Compound & Space group & Functional & Remark & P type limit above valence band [eV] & N type limit below conduction band [eV] \\
\hline
ordered CaMgGe0.5Si0.5 & P4mm & r2SCAN with HSE06 band edges & - & -0.78 & -0.56 \\
Ga2TeS4 & I4/m & r2SCAN+rVV10 with HSE06 band edges & - & 0.38 & 1.32 \\
Ba2NdSbO6 & R-3 & r2SCAN with HSE06 band edges & - & 1.01 & 1.60 \\
AgZn2AlSe4 & I-42m & r2SCAN with HSE06 band edges & - & 0.46 & 0.65 \\
Mg2InSbN4 & Pmn2_1 & r2SCAN with HSE06 band edges & - & 1.26 & -0.03 \\
ordered Cd0.125Zn0.875Se & F-43m & r2SCAN with HSE06 band edges & - & -0.32 & -0.16 \\
SrBiO3 & P21/c & r2SCAN with HSE06 band edges & - & 0.21 & 0.54 \\
ZnGa2Se4 & P-42m & r2SCAN with HSE06 band edges & - & 0.75 & 0.22 \\
Ge3TeSe2 & P3m1 & r2SCAN+rVV10 with HSE06 band edges & - & -0.48 & 0.56 \\
15R-zinc sulphide & - & r2SCAN with HSE06 band edges & - & -0.37 & 0.19 \\
GaAl3N4 & Pmn21 & r2SCAN with HSE06 band edges & - & 0.29 & -0.04 \\
MgHgS2 & P3m1 & r2SCAN with HSE06 band edges & - & 0.18 & -0.33 \\
Mg2HgCdSe4 & I-42m & r2SCAN+rVV10 with HSE06 band edges & - & 0.18 & -0.18 \\
ordered CdTe0.75S0.25 & Pmn2_1 & r2SCAN+rVV10 with HSE06 band edges & - & -0.21 & -0.41 \\
ErBi2O4Cl & P4/mmm & r2SCAN with HSE06 band edges & - & 0.85 & -0.73 \\
Bi2O2(TeO3) & Aem2 & r2SCAN+rVV10 with HSE06 band edges & - & 1.46 & 0.46 \\
BiScTe3 & R3m & r2SCAN+rVV10 with HSE06 band edges & - & -0.27 & 0.73 \\
ilmenite-type TiSnO3 & - & r2SCAN+rVV10 with HSE06 band edges & - & 0.07 & 0.43 \\
CaF2 & Pnma & r2SCAN with HSE06 band edges & only lower bounds & 0.38 & 1.20 \\
Ca2Pt3O8 & R-3m & r2SCAN with HSE06 band edges & - & -0.54 & 0.66 \\
ZnSiSb2 & I-42d & r2SCAN+rVV10 with HSE06 band edges & - & -0.27 & 0.66 \\
Cu3VTe3S & R3m & r2SCAN with HSE06 band edges & - & -0.21 & -0.08 \\
Mg5ZnO6 & C2/m & r2SCAN with HSE06 band edges & only lower bounds & 0.15 & 1.36 \\
BaAgSb & P6_3/mmc & r2SCAN+rVV10 with HSE06 band edges & only lower bounds & -1.65 & 0.11 \\